Ba-In-Sn-Bi compound Ba2In2SnBi4 [C2/m, no. 12]; r2SCAN+rVV10; imaginary dielectric function ε_2 (interband only) at 0.5 eV 21; imaginary dielectric function ε_2 (interband only) at 0.75 eV 18; imaginary dielectric function ε_2 (interband only) at 1 eV 22; imaginary dielectric function ε_2 (interband only) at 1.25 eV 22; imaginary dielectric function ε_2 (interband only) at 1.5 eV 23; imaginary dielectric function ε_2 (interband only) at 2 eV 26
palladium ruthenium oxide (PdRuO4) [P21/c, no. 14]; hybrid DFT (HSE06); computed band gap 0.7 eV